DFT results

Q: What does r2SCAN+rVV10 give for a 6-layer stack of BN in Ab Bc Ca Bc Ab Bc stacking (sites lettered from the bottom, anions in capitals) (remark: not checked against measurements)?
A: The layer 5 character of the conduction-band minimum (bottom layer = 1) is 9 % and the layer 6 character of the conduction-band minimum (bottom layer = 1) is 2 %.

Task: estimate the r2SCAN+rVV10 result for a 6-layer stack of WS2 in AbA BcB AbA CaC BcB CaC stacking (sites lettered from the bottom, anions in capitals) (remark: not checked against measurements).
Answer: layer 5 character of the conduction-band minimum (bottom layer = 1) 41 % and layer 6 character of the conduction-band minimum (bottom layer = 1) 13 %